DFT results

At the r2SCAN+rVV10 with HSE06 band edges level, trigonal BaZnO2(0001)/tetragonal BaCu2O2(100) shows a valence band discontinuity ΔEv (positive if higher in BaZnO2) of -1.12 eV and a conduction band discontinuity ΔEc (positive if higher in BaZnO2) of 0.27 eV.
According to r2SCAN+rVV10 with HSE06 band edges, chalcopyrite CuAlTe2(110)/wurtzite-derived Mg2PN3(100) has a valence band discontinuity ΔEv (positive if higher in CuAlTe2) of 0.84 eV and a conduction band discontinuity ΔEc (positive if higher in CuAlTe2) of -2.20 eV.
According to r2SCAN+rVV10 with HSE06 band edges, cubic CdSe(100)/PbFCl-type NdSF(001) (remark: 4f levels left out) has a valence band discontinuity ΔEv (positive if higher in CdSe) of 1.46 eV and a conduction band discontinuity ΔEc (positive if higher in CdSe) of 0.80 eV.
At the r2SCAN+rVV10 with HSE06 band edges level, P-1 HfZrO4(101) [baddeleyite (-101)] on Pna21 MgGeN2(100) shows a valence band discontinuity ΔEv (positive if higher in HfZrO4) of -0.80 eV and a conduction band discontinuity ΔEc (positive if higher in HfZrO4) of 0.40 eV.
At the r2SCAN+rVV10 with HSE06 band edges level, tetragonal BaHI(001)/cubic GeTe(100) shows a valence band discontinuity ΔEv (positive if higher in BaHI) of -1.91 eV and a conduction band discontinuity ΔEc (positive if higher in BaHI) of 1.30 eV.
According to r2SCAN+rVV10 with HSE06 band edges, tetragonal CuGaS2(101)/perovskite CaSnO3(010) has a valence band discontinuity ΔEv (positive if higher in CuGaS2) of 2.46 eV and a conduction band discontinuity ΔEc (positive if higher in CuGaS2) of 0.44 eV.
At the r2SCAN+rVV10 level, tetragonal MgSiAs2(101)/tetragonal AgGaSe2(101), lattice match 3 (remark: this method missed its lab check) shows a valence band discontinuity ΔEv (positive if higher in MgSiAs2) of -0.25 eV and a conduction band discontinuity ΔEc (positive if higher in MgSiAs2) of 0.37 eV.
According to r2SCAN+rVV10 with HSE06 band edges, SiO2(100) (I-42d)/orthorhombic Zn2SnO4(010) [spinel (110)] has a valence band discontinuity ΔEv (positive if higher in SiO2) of -1.06 eV and a conduction band discontinuity ΔEc (positive if higher in SiO2) of 3.95 eV.
At the r2SCAN+rVV10 with HSE06 band edges level, rock-salt MgO(100)/trigonal Ge2Sb2Te5(0001) shows a valence band discontinuity ΔEv (positive if higher in MgO) of -1.65 eV and a conduction band discontinuity ΔEc (positive if higher in MgO) of 4.71 eV.
At the r2SCAN+rVV10 with HSE06 band edges level, tetragonal BiOBr(001)/cubic ZnSe(100) shows a valence band discontinuity ΔEv (positive if higher in BiOBr) of -2.43 eV.
According to r2SCAN+rVV10 with HSE06 band edges, I4mm BaSrTi2O6(110) [perovskite (100)] on Immm K2PtS2(011) has a valence band discontinuity ΔEv (positive if higher in BaSrTi2O6) of -2.43 eV and a conduction band discontinuity ΔEc (positive if higher in BaSrTi2O6) of -1.53 eV.
According to r2SCAN+rVV10 with dielectric-dependent hybrid r2SCAN band edges, cubic CdSe(110)/cubic InAs(110), lattice match 2 (remark: this method missed its lab check) has a valence band discontinuity ΔEv (positive if higher in CdSe) of -1.10 eV and a conduction band discontinuity ΔEc (positive if higher in CdSe) of 0.36 eV.